formula; symmetry; system; method; formation energy per atom [eV/atom]
Ag8Al; No. 139; -; HSE; -0.02
CrNb2CN2; No. 164; -; MACE-MPA-0 (machine-learned potential); -0.68
Ag3O2; No. 166; -; MACE-MPA-0 (machine-learned potential); -0.10
SrMg2Ti2O7; No. 8; Cm site ordering, fraction of unlike pairs = 50%; SevenNet-0 (machine-learned potential); -2.92